According to rev-vdW-DF2//PBE0-D3(BJ), the gas-phase reaction SiF2(CH3)2 → SiF(CH2)(CH3) + HF (remark: not checked against measurements) has a ΔH_298K of reaction of 373.9 kJ/mol.
According to r2SCAN, Mn at the Σ9 (221)[1-10] symmetric tilt grain boundary in fcc Ir (substituting for Ir 1.7 Å from the boundary plane, one solute atom per 0.89 nm²) (remark: this method missed its lab check) has a segregation energy relative to a substitutional site in bulk Ir (negative = favorable segregation) of 0.04 eV.
At the transition-state theory on r²SCAN+rVV10 level, tricarbonyl(trimethylenemethane)ruthenium adsorbed on a full inhibitor layer of butanethiol (bound by BuSH → C4H9S* + ½ H2; 5.4 per nm²), less one molecule per cell, on pristine Pt(111) (cell footprint 1.67 nm²) (remark: not checked against measurements; with estimated vibrations) shows a common logarithm of k$_{des}$ in s⁻¹ for the molecularly adsorbed species leaving intact at 150 °C of 12.1.
According to a collision-limit estimate on CCSD(T)//PBE0-D3(BJ), the gas-phase reaction ScF → Sc + F (remark: not checked against measurements; a ground state's spin is unsure; the program warned about an electronic state) has a log₁₀ of the upper-bound high-pressure-limit rate coefficient in s⁻¹ at 200 °C of -50.7, a log₁₀ of the upper-bound high-pressure-limit rate coefficient in s⁻¹ at 300 °C of -39.1 and a log₁₀ of the upper-bound high-pressure-limit rate coefficient in s⁻¹ at 400 °C of -30.9.
According to ωB97M-V//ωB97X-D3(BJ), the GeH$_{3}$⁺ + CF$_{3}$⁻ channel in the electron-impact ion-pair dissociation of gas-phase GeH$_{3}$(CF$_{3}$) (remark: not checked against measurements) has a thermochemical threshold E$_{th}$(0 K) of 9.37 eV.
According to ωB97M-V//ωB97X-D3(BJ), the gas-phase dissociative electron attachment e⁻ + CrO2Me2 → CrO2Me + CH3⁻ (remark: not checked against measurements; unsure, as CCSD(T) disagrees; the double hybrid and the other functionals disagree) has a thermochemical threshold E$_{th}$(0 K) of 2.18 eV.
At the HSE06 level, a Co-for-Ga substitution (CoGa) in beta-gallium sesquioxide (charge +1, spin 1/2, on the Ga site with 6 O at a mean 2.00 Å, about Cs symmetry, nucleus: O with 1 Co at 1.90 Å and 3 Ga at 1.90 to 2.13 Å, 1.9 Å from the atom with the most spin) shows a smallest-magnitude principal value of the ¹⁷O hyperfine tensor of -2.99 MHz, a ¹⁷O A-tensor eigenvalue of intermediate magnitude of -10.5 MHz, an oxygen-17 hyperfine interaction tensor eigenvalue farthest from zero of 16.8 MHz and a core-polarization contribution to the ¹⁷O isotropic hyperfine coupling constant of -5.15 MHz.
According to r2SCAN, N interstitial in an Pt(111)/amorphous HfO$_{2}$/Pt(111) stack (0.9 Å from the outermost electrode layer at interface 1, areal density 9.9×10¹³ cm⁻²) (remark: one site in one model) has a Bader electron transfer from the defect to the electrode of -0.92, a minimum bond length at the N atom (N–Pt bond) of 1.96 Å and a Q$_{Bader}$(N) of -0.94 e.
According to ωB97X-D3(BJ), gaseous SbCl⁻ (doublet, anion of: antimony monochloride) has a Sb–Cl interatomic distance of 2.462 Å.
According to HSE06, Pd3Bi (Pmma) (r2SCAN structure, axes c < b < a) has a Sharvin conductance per unit area through the (001) plane of 0.468 ×10¹⁵ S/m², a Sharvin conductance per unit area through the (100) plane of 0.376 ×10¹⁵ S/m², a Sharvin conductance per unit area through the (010) plane of 0.332 ×10¹⁵ S/m², a Sharvin conductance per unit area through the (110) plane of 0.345 ×10¹⁵ S/m², a Sharvin conductance per unit area through the (101) plane of 0.460 ×10¹⁵ S/m² and a Sharvin conductance per unit area through the (011) plane of 0.407 ×10¹⁵ S/m².
At the r2SCAN level, a Rh-for-Ru substitution (RhRu) in ruthenium monoaluminide (RuAl) (Pm$\bar{3}$m) shows a defect relaxation volume (216-site supercell) of -0.3 Å³, a shortest defect–Al distance of 2.59 Å and a Bader charge on the Rh point-defect atom of -2.01 e.
According to transition-state theory with Eckart tunneling on CCSD(T)//ωB97X-D3(BJ), the protolytic elimination of CH$_{4}$ from Al(CH$_{3}$)$_{2}$Cl + HCl to form Al(CH$_{3}$)Cl$_{2}$ in the gas phase (remark: the same calculation in ωB97M-V missed its lab check on rates) has a log10 of the high-pressure-limit rate constant (cm³ molecule⁻¹ s⁻¹) at 100 °C of -15.3, a log10 of the high-pressure-limit rate constant (cm³ molecule⁻¹ s⁻¹) at 200 °C of -14.9, a log10 of the high-pressure-limit rate constant (cm³ molecule⁻¹ s⁻¹) at 300 °C of -14.5 and a log10 of the high-pressure-limit rate constant (cm³ molecule⁻¹ s⁻¹) at 400 °C of -14.2.
According to rev-vdW-DF2, Mo5 adsorbed on CH$_{3}$-terminated α-cristobalite SiO$_{2}$(101) (4.9 Si-CH$_{3}$/nm²) (most stable structure located, not reacted with the substrate) (remark: the same calculation in r2SCAN+rVV10 missed its lab check; rests on an intact structure that is metastable against reacting with the surface) has an energy gain per atom on clustering of isolated adatoms (positive if clustering is favourable) of 3.25 eV, an adatom detachment energy (one atom, final state an isolated adatom) of 4.45 eV and a ΔE of fission into supported clusters of size 3 and 2 of 4.81 eV.
At the HSE06 on r²SCAN geometries level, an O atom (bonded to 3 In and 1 Zn; 2.83 Å from the defect) at an O vacancy (charge +2; the missing O was bonded to 4 In; nearest metals In at 2.1 Å, In at 2.2 Å, In at 2.6 Å, In at 2.9 Å and In at 3.5 Å) in a-In–Ga–Zn–O with cation ratio In:Ga:Zn = 2:1:1 (remark: such values missed their lab check; a learned potential made the glass) shows a ¹⁷O C_Q of 3.03 MHz.
According to r2SCAN, a C-for-O substitution (CO) in m-zirconium(IV) oxide (charge -2, at a 4-fold site of O, C1 symmetry, atom: the defect's C, with 4 Zr as neighbours) has an ω$_{E}$ (stiffest axis, all other atoms clamped) of 762 1/cm, a ν̃_E (intermediate-stiffness axis, all other atoms fixed) of 662 1/cm and a single-atom vibrational frequency in the softest direction with all other atoms frozen of 617 1/cm.
According to LDA on r²SCAN+rVV10 geometries, a free-standing (110) film of 10 cation layers cut from zinc blende (F-43m) AlN (hkl for a 4.4 × 4.4 × 4.4 Å cell, 2×2 in-plane cell, +5 H$_{2}$O per face per 54 Å²) (remark: not checked against measurements; sensitive to the arrangement of H) has a size of the vacuum-level shift from one face to the other of 0.00 eV.
At the r²SCAN-D4/SMD//B3LYP-D4 with no outer waters level, the aqueous conversion of [Cd(C4H4O6)(H2O)5] (capped trigonal prismatic, singlet, ligand bound by 1 alcohol OH and 1 carboxyl O, protonated at alcohol O and coordinated alcohol O) to [Cd(C4H4O6)(H2O)4] (capped octahedral, singlet, ligand bound by 2 alcohol OH and 1 carboxyl O, protonated at coordinated alcohol O ×2) (balanced by liquid water; ligand, in any protonation state: L-tartrate) (remark: not checked against measurements) shows a standard-state Gibbs free energy change (25 °C) of -2.8 kJ/mol.
According to HSE06 on r²SCAN+rVV10 geometries, zinc blende AlN with Li on 4.17% of the cation sites and Ti on 8.33% of the cation sites (stress-free, one quasi-random Al42Ti4Li2N48 cell) (remark: this method missed its lab check) has a calculated E$_{gap}$ (counting any defect levels) of 2.23 eV.
At the PBE0-D3(BJ)/SMD//B3LYP-D4 level, Ge–H bond scission by HF(aq) in the Ge(SiH$_{3}$)$_{3}$–H cluster model of SiGe (extra explicit H2O: 3, etchant: 1 mol/L, pathway: direct, no adduct) (remark: this method missed its lab check) shows a free energy of the pre-reaction complex with respect to the isolated reactants at 25 °C of 32.1 kJ/mol, a ΔG$_{TS}$ relative to the free reactants at 25 °C (Ge–F formed, Ge–H broken, H transferred) of 146.0 kJ/mol and a Gibbs energy ΔG of the post-reactive complex relative to the reactants at infinite separation (25 °C) of 43.6 kJ/mol.
According to rev-vdW-DF2, adsorbed cyclo[C(C(CH$_{2}$)(CH$_{3}$))CHCHC(CH$_{3}$)CHCH] on the Ru(10$\bar{1}$5) surface has a change in zero-point energy upon adsorption of -0.04 eV, a q$_{Bader}$(ads) of -0.40 e, an adsorbate-induced work function change, one adsorbate per 1.69 nm² of -0.64 eV and an ω$_{max}$ of the adsorbate (harmonic) of 3090 1/cm.
According to r²SCAN + Boltzmann transport with a constant relaxation time, Cu3Al (Pmmn) (r2SCAN structure, axes a < c < b) (remark: this method missed its lab check on Hall coefficients for a constant mean free path) has a low-field ordinary Hall constant at 295 K for a field applied along the a direction (positive if hole-like) of 1.43 ×10⁻¹⁰ m³/C, an ordinary R$_{H}$ at 295 K (H ∥ b, low-field limit, negative if electron-like) of 0.087 ×10⁻¹⁰ m³/C, a R$_{H}$ (ordinary, B → 0, B ∥ c, T = 295 K, negative if electron-like) of 0.204 ×10⁻¹⁰ m³/C and a low-field ordinary Hall constant at 295 K, averaged over field directions (positive if hole-like) of 0.575 ×10⁻¹⁰ m³/C.
At the ωB97X-D3(BJ) level, gaseous SbMe2(SMe) (name: (methanethiolato)dimethylantimony) shows a distance from the antimony centre to a ligand carbon atom of 2.136 Å, a Sb–S interatomic distance of 2.397 Å, a carbon–antimony–carbon angle of 94 deg, a smallest C–Sb–S bond angle of 94 deg and a maximum bond angle θ(C-Sb-S) of 97 deg.
At the r²SCAN + Boltzmann transport level, niobium tin carbide MAX phase (remark: this method missed its lab check) shows a phonon-limited electrical resistivity along a at 295 K of 14.1 micro-ohm cm, a c-axis phonon-limited resistivity at 295 K of 30.3 micro-ohm cm and an orientationally averaged phonon-limited resistivity at 295 K of 17.1 micro-ohm cm.
According to r²SCAN+SOC, Sr$_{3}$Ir$_{4}$Sn$_{4}$ (I$\bar{4}$3m) (at the r2SCAN equilibrium geometry) has a ρλ at constant λ of 34.7 ×10⁻¹⁶ Ω m².